Computed values

Pt(111)-supported Mo3 cluster, lowest form found, unreacted with the surface
functional: RPBE
remark: the same calculation in r2SCAN+rVV10 missed its lab check
island binding energy per atom with respect to well-separated adatoms (> 0 if bound): 0.38 eV
dissociation energy for loss of one atom as an isolated adatom: 0.92 eV
E/atom above the bulk metal: 0.97 eV
E_b = (E_slab + n E_atom − E_cluster/slab)/n: 4.68 eV

reaction CoCp(CO)* → Co(Cp)* + CO* on Co(0001)
functional: harmonic transition-state theory on r2SCAN+rVV10//rev-vdW-DF2
remark: the same calculation in rev-vdW-DF2 missed its lab check on barriers; the saddle has no imaginary mode on a rigid slab; the barrier may be far too high, as the path may not begin at the reactant's lowest pose; an earlier saddle may be higher
log10 k_fwd (s⁻¹) at 200 °C: 4.8
log10 k_fwd (s⁻¹) at 300 °C: 6.2
log10 k_fwd (s⁻¹) at 400 °C: 7.2
log₁₀(k_−1/s⁻¹), reverse step, per site with θ = 1 for each reacting adsorbate, T = 300 °C: 6.7